Calculated properties

compound  space group  system  theory  calculated direct band gap [eV]
SiSn  P63mc  started as P63mc (form 2)  r²SCAN  0.625